| formula | space group | functional | density of states N(E) averaged over approximately E<sub>F</sub> ± 0.4 eV [states/eV per atom] |
|---|---|---|---|
| intermetallic NbW<sub>3</sub> | #166 | LDA | 0.415 |